Computed values

With PBE, we obtain for the (0001) surface of C40 TaSi$_2$ (film thickness 13.1 Å) a D(E) averaged from about 0.2 eV below to about 0.2 eV above E$_F$ of 0.634 states/eV per atom.